DFT results

ScAgZnAl (F-43m), (110) surface plane, 9.1 Å film
functional: HSE06
electronic density of states near the Fermi level (within about 0.2 eV): 0.331 states/eV per atom